a Si dangling bond (backed by three O) near the interface of SiO2 on Si0.5Ge0.5(001) strained to Si, 3.6 Å into the amorphous SiO2 from interface 2, total charge 0, reaction: Si-H + HCl → Si-Cl + H2 by RPBE (remark: one path at one site in one model; not checked against measurements) => initial-state energy relative to the isolated neutral passivated site and gas-phase HCl 0.48 eV, TS energy vs. isolated neutral passivated site + HCl(g) 1.94 eV, reaction energy for infinitely separated reactants and products -0.56 eV
dangling bond of N3≡Si• type near the Si3N4 interface with both polar faces of Al0.25Ga0.75N, 1.0 Å into the amorphous Si3N4 from interface 2, the N face, (000-1), of Al0.25Ga0.75N against Si3N4, total charge 0, reaction: Si-H + HCl → Si-Cl + H2 by HISS (remark: one path at one site in one model; not checked against measurements) => initial-state energy relative to the isolated neutral passivated site and gas-phase HCl 1.47 eV, TS energy vs. isolated neutral passivated site + HCl(g) 2.23 eV, FS energy vs. lone neutral passivated center and HCl(g) 1.37 eV, reaction energy for infinitely separated reactants and products 0.10 eV